Computed values

MoHfN₂ [P6̄m2] was studied in PET-OMat-S (machine-learned potential), where its mean atomic volume equals 11 Å3/atom.